Task: estimate the B3LYP-D4/C-PCM result for the aqueous cleavage of the Ge-S bond of GeH2(OH)-SGeH3 (a cluster model of GeS2) by HF (3 further explicit waters, etchant at 1 mol/L, associative path) (remark: this method missed its lab check).
Answer: Gibbs free energy increase at 25 °C between the two points that define the ωB97M-V barrier 73.8 kJ mol⁻¹

Task: estimate the ωB97M(2) with measured sublimation enthalpies and rev-vdW-DF2's formation energy of the solid result for the reaction MoBr4(g) + 4 SiH3N(CH3)2(g) → MoSi2(s) + 4 HN(CH3)2(g) + 2 SiBr2(g) + 4 H2(g) (remark: the same calculation in ωB97M-V missed its lab check).
Answer: reaction enthalpy at 298 K -0.37 eV